Simulation summary

Q: What does LAK on r²SCAN geometries give for an O atom (bonded to 2 Ga and 1 Zn; 2.63 Å from the defect) at an O vacancy holding one H (charge +1; as H on metal; the missing O was bonded to 1 In, 2 Ga and 1 Zn; nearest metals Ga at 1.8 Å, Zn at 2.1 Å, In at 2.3 Å, Ga at 2.3 Å and Ga at 3.4 Å) in amorphous InGaZnO4 (a-InGaZnO4) (remark: such values missed their lab check; a learned potential made the glass)?
A: The ¹⁷O C_Q is 5.45 MHz.